Calculations on the sodium scandium titanium oxide Na2ScTiO4 [P2/m] with HSE06 yield a maximum atom-resolved spin moment of 0.860 μB.
With PBEsol+U, we obtain for Li2MnTeO6 [R3] (two-up, one-down spin sequence) a maximum atom-resolved spin moment of 2.580 μB and a relative total energy (ferromagnetic start = 0) of 9.073 meV per Mn atom.
With r²SCAN, we obtain for the lead praseodymium scandium oxide PbPr2Sc2O7 [I4/mmm] (pressure: 2 GPa) a maximum atom-resolved spin moment of 1.811 μB.
With HSE06, we obtain for Pb2CuFeO3S [P4/nmm] a maximum atom-resolved spin moment of 4.169 μB.